DFT results

MgHg2S3 (Cmc2_1, orthorhombic) by HSE06 => atomic volume 25 Å^3/atom